Calculated properties

RPBE on rescaled r2SCAN geometries run on TiN (Fm-3m), free-standing 1.26 nm diameter [111] nanowire, 96 atoms per repeat, as Ti48N48 finished: maximum magnetic moment per atomic site = 0.24 μ_B, lowest signed atom-resolved magnetic moment (positive along the largest moment) = -0.03 μ_B, sum of local magnetic moments per 96-atom cell = 3.24 μ_B
DFT-PBEsol run on hexagonal cobalt metal (P63/mmc, #194), cleavage fracture along a (0001) sheet of O_i defects, 1 O per 4 primitive in-plane unit cells (planar density 4.78 × 10¹⁴ cm⁻²), electrically neutral cell, fracture plane between layers initially 1.98 Å apart finished: maximum local magnetic moment at large rigid separation = 1.85 μ_B